First-principles data

| Compound | Case | Method | Remark | Quadrupole coupling C_Q of ¹¹⁵In [MHz] |
|---|---|---|---|---|
| a-InGaZnO₄ (low density, 5.53 g/cc) | In atom (bonded to 5 O at 2.03 to 2.15 Å), defect-free, quenched sample 5 | r2SCAN with semicore states | such values missed their lab check, which had only other elements; a learned potential made the glass | 360 |